formula, case, method, remark, result
HBr adsorbed on graphite(0001), "coverage 0.77 per nm², intact", r2SCAN+rVV10, -, surface deformation energy 0.00 eV; adsorbate deformation energy 0.00 eV; interaction energy of the strained adsorbate and surface in the distortion/interaction analysis -0.19 eV; nonlocal vdW term of the adsorption energy -0.13 eV; change in zero-point energy upon adsorption 0.02 eV; highest harmonic ν̃ of the adsorbate 2545 cm^-1
"H2O2 adsorbed on hydroxylated bixbyite In2O3(111), with 3.4 bridging OH per nm²", "coverage 0.56 per nm², intact", r2SCAN+rVV10, -, surface deformation energy 0.16 eV; adsorbate deformation energy 0.14 eV; interaction energy of the strained adsorbate and surface in the distortion/interaction analysis -1.82 eV; nonlocal vdW term of the adsorption energy -0.19 eV; change in zero-point energy upon adsorption 0.06 eV; highest harmonic ν̃ of the adsorbate 2962 cm^-1
CH4 on fluorinated MgO(111) with bridging F at a surface density of 13.1 nm⁻², "coverage 1.09 per nm², intact", r2SCAN+rVV10, -, surface deformation energy 0.00 eV; adsorbate deformation energy 0.00 eV; interaction energy of the strained adsorbate and surface in the distortion/interaction analysis -0.10 eV; nonlocal vdW term of the adsorption energy -0.08 eV; change in zero-point energy upon adsorption 0.02 eV; highest harmonic ν̃ of the adsorbate 3147 cm^-1
WOCl4 adsorbate on the clean (110) surface of molybdenum, "coverage 0.89 per nm², intact", r2SCAN+rVV10, "partly dissociated, with a bond stretched by over 18%; at best metastable, as a reacted form is lower in r2SCAN+rVV10", surface deformation energy 0.56 eV; adsorbate deformation energy 5.79 eV; interaction energy of the strained adsorbate and surface in the distortion/interaction analysis -11.85 eV; nonlocal vdW term of the adsorption energy -0.87 eV; change in zero-point energy upon adsorption -0.02 eV; highest harmonic ν̃ of the adsorbate 477 cm^-1
adsorbed methanol on the bare (110) surface of niobium, "coverage 0.81 per nm², intact", r2SCAN+rVV10, "at best metastable, as a reacted form is lower in r2SCAN+rVV10", surface deformation energy 0.09 eV; adsorbate deformation energy 0.05 eV; interaction energy of the strained adsorbate and surface in the distortion/interaction analysis -1.19 eV; nonlocal vdW term of the adsorption energy -0.23 eV; change in zero-point energy upon adsorption 0.03 eV; highest harmonic ν̃ of the adsorbate 3484 cm^-1
HBr adsorbed on bare α-Al2O3(1-102), "coverage 0.82 per nm², intact", r2SCAN+rVV10, "at best metastable, as a reacted form is lower in r2SCAN+rVV10", surface deformation energy 0.06 eV; adsorbate deformation energy 0.00 eV; interaction energy of the strained adsorbate and surface in the distortion/interaction analysis -0.65 eV; nonlocal vdW term of the adsorption energy -0.17 eV; change in zero-point energy upon adsorption 0.05 eV; highest harmonic ν̃ of the adsorbate 2553 cm^-1
"acetic acid adsorbed on fluorinated hexagonal La2O3(0001), with 15.0 F per nm²", "coverage 0.83 per nm², intact", r2SCAN+rVV10, "one of several forms of this termination; the surface is metastable, as it has a lower form", surface deformation energy 0.17 eV; adsorbate deformation energy 0.09 eV; interaction energy of the strained adsorbate and surface in the distortion/interaction analysis -1.39 eV; nonlocal vdW term of the adsorption energy -0.16 eV
ZrCl4 adsorbate on the clean (110) surface of copper, "coverage 0.93 per nm², intact", r2SCAN+rVV10, -, surface deformation energy 0.11 eV; adsorbate deformation energy 2.74 eV; interaction energy of the strained adsorbate and surface in the distortion/interaction analysis -5.62 eV; nonlocal vdW term of the adsorption energy -0.72 eV; change in zero-point energy upon adsorption 0.02 eV; highest harmonic ν̃ of the adsorbate 305 cm^-1